H-passivated Si(100)-2×1 with each dimer atom bonded to one H, reaction Si-H* + PH2(tBu) → Si-PH(tBu)* + H2 (PH2(tBu) = (tert-butyl)phosphine), 1.18 nm² surface unit cell | HSE06-D3(BJ)//r2SCAN+rVV10 (remark: not checked against measurements) | reaction energy between isolated reactants and isolated products: -0.47 eV
the reaction Ir(cod)(Cp)* → Ir(Cp)* + cod* on Ir(111), cod: 1,5-cyclooctadiene | rev-vdW-DF2 (remark: this method puts whole depositions too far uphill) | ΔE_r (each adsorbed species calculated separately): -2.09 eV